DFT results

* a-HfO₂ (6.7 OH/nm²), H2 adsorbed on a full inhibitor layer of (dimethylamino)trimethylsilane (bound by SiMe3(NMe2) + H* → SiC3H9* + C2H7N; 2.5 per nm²), A = 1.19 nm² per cell: r2SCAN+rVV10 (remark: one patch of a glass that a learned potential made) supercell dipole moment change due to adsorption, positive when the positive end points to the vacuum 0.00 e Å, zero-point vibrational energy correction to E_ads 0.07 eV, ΔS_ads^harm at 250 °C, 1 bar -83 J/(mol K)
* β-Si₃N₄(0001) surface with 6.0 Cl atoms and 6.0 NH groups per nm², Mo(CO)6 adsorbed, A = 1.50 nm² per cell: r2SCAN+rVV10 supercell dipole moment change due to adsorption, positive when the positive end points to the vacuum -0.02 e Å, zero-point vibrational energy correction to E_ads 0.01 eV, ΔS_ads^harm at 250 °C, 1 bar -166 J/(mol K)